First-principles data

Task: estimate the r2SCAN+U result for Ca1 La2 Ni1 O6 (space group Cmc21).
Answer: magnetic moment per atom 0.40 μ_B/atom

Q: What does r2SCAN+U+rVV10 give for Mn5 O24 Si8 Zr1 (space group P2) (remark: the magnetic order is undecided)?
A: The magnetic moment per atom is 0.61 μ_B/atom.

Q: What does rev-vdW-DF2 give for yttrium oxide bromide (YOBr) (space group P4/nmm)?
A: The magnetic moment per atom is 0.00 μ_B/atom.

Task: estimate the r2SCAN+U result for MnRuOCl4 (space group C2/m).
Answer: magnetic moment per atom 0.00 μ_B/atom

Q: What does DFT-r2SCAN give for Ba2 Cr1 O6 Os1 (space group R-3m)?
A: The magnetic moment per atom is 0.00 μ_B/atom.

Task: estimate the DFT-r2SCAN result for F6 Li1 Mg2 Na1 (space group Immm).
Answer: magnetic moment per atom 0.00 μ_B/atom

Q: What does DFT-r2SCAN give for Nd2O3 (space group P-3m1) (remark: 4f moments left out)?
A: The magnetic moment per atom is 0.00 μ_B/atom.

Q: What does DFT-r2SCAN give for Ba1 Ga1 Sn1 (space group P63/mmc)?
A: The magnetic moment per atom is 0.00 μ_B/atom.

Q: What does DFT-r2SCAN give for Mg1 Mn1 Nb1 O6 V1 (space group R3)?
A: The magnetic moment per atom is 0.30 μ_B/atom.

Q: What does r2SCAN+rVV10 give for rhombohedral lanthanum oxide fluoride (space group R-3m)?
A: The magnetic moment per atom is 0.00 μ_B/atom.

Q: What does DFT-PBE give for B2 Na1 Ni1 Ru1 (space group F222)?
A: The magnetic moment per atom is 0.00 μ_B/atom.

Task: estimate the DFT-HSE06 result for sodium beryllate (Na2BeO2) (space group Ibam).
Answer: magnetic moment per atom 0.00 μ_B/atom

Task: estimate the DFT-PBE result for zirconium oxydifluoride (ZrOF2) (space group C2/m).
Answer: magnetic moment per atom 0.00 μ_B/atom

Task: estimate the DFT-r2SCAN result for O11 Rb2 Ta4 (space group P-3m1).
Answer: magnetic moment per atom 0.00 μ_B/atom

Task: estimate the r2SCAN+rVV10 result for Sr2GeTcO6 (space group P4/mcc).
Answer: magnetic moment per atom 0.00 μ_B/atom

Task: estimate the DFT-r2SCAN result for Au1 Fe1 O2 (space group R-3m).
Answer: magnetic moment per atom 0.00 μ_B/atom